First-principles data

[r2SCAN] hexagonal LaAuPb (P6_3mc): centre of the filled Au d states = -5.08 eV
[r2SCAN] orthorhombic SiC (Pbca): net magnetic moment = 0.00 μB/atom